Fr8Hg2AsP3 (Pm)
functional: DFT-HSE06
calculated energy gap: 0.79 eV

gallium tin antimonide (GaSn2Sb) (I-42d), lead substitutional on gallium, 1 in 8
functional: r2SCAN+rVV10
substitutional energy: 0.85 eV

aluminum niobium oxide (AlNbO4) (C2/c), neutral niobium vacancy, 24-atom cell, from the pure elements
functional: PET-OMat-S (machine-learned potential)
formation energy: 14.93 eV

intermetallic Fe3Ni (Immm)
functional: DFT-r2SCAN
magnetic moment per atom: 2.25 μ_B/atom

A15 Mo3Ge (Pm-3n)
functional: DFT (LDA)
electronic DOS in a window of about ±0.4 eV centered on the Fermi energy: 0.513 states/eV per atom

rhombohedral Mn5Al8, mercury substitutional on aluminum (next to 8 Al and 3 Mn), 1 in 16
functional: DFT-HSE06
remark: doubtful
substitutional energy: 0.38 eV

(10-10)-oriented intermetallic Pd3Au3Ga2 surface (P-62m), 18.3 Å film
functional: BEEF-vdW
remark: doubtful: it includes the strain energy of another functional's geometry
surface energy: 1.00 J m⁻²

lanthanum aluminum tungsten oxide (LaAlWO6) (P312)
functional: PET-OMat-S (machine-learned potential)
remark: without LO-TO splitting
highest phonon wavenumber at q = 0 (without LO–TO splitting): 778 cm⁻¹

Ir2CoGa4 (R-3m), neutral Ir-on-Co antisite, 28-atom cell
functional: DFT-r2SCAN
average outward relaxation of the first-neighbor shell around the defect: 0.023 Å
maximum displacement of a host atom from its unrelaxed position: 0.042 Å

tungsten titanium carbide (WTiC2) (P31m), (10-10) slab, 5.9 Å film
functional: DFT-HSE06
work function Φ: 5.23 eV

VNICl3 (P-1)
functional: HSE06+D3
volume per atom: 27.3 Å3/atom

zirconium vanadium sulfide (Zr3VS8) (R-3m), freestanding sheet, 2 layers
functional: rVV10
electronic DOS in a window of about ±0.2 eV centered on the Fermi energy: 0.381 states/eV per atom
near-EF spin polarization: 99.18 %
maximum atom-resolved spin moment: 1.009 Bohr magnetons